[DFT-r2SCAN] SrVSbO6 (P-31c): single-crystal elastic constant C11 = 231 GPa, single-crystal elastic constant C12 = 124 GPa, single-crystal elastic constant C13 = 55.6 GPa, single-crystal elastic constant C33 = 109 GPa, single-crystal elastic constant C44 = 39.6 GPa, single-crystal elastic constant C15 = 20.5 GPa